[r2SCAN molecular dynamics] chlorinated monoclinic-phase HfO₂(-111), 2.3 nm⁻² terminal Cl plus 6.9 nm⁻² bridging Cl, one impact of a neutral 50 eV Ar atom, normal incidence, impact parameter 0.48 Å to Cl (1.1 Å above the top) and 1.72 Å to Hf (0.6 Å below the top), slab at 0 K (remark: not checked against measurements; one trajectory, not a mean): number of original slab bonds still broken between the remaining atoms after relaxation = 4, count of newly formed bonds among the remaining slab atoms after relaxation = 4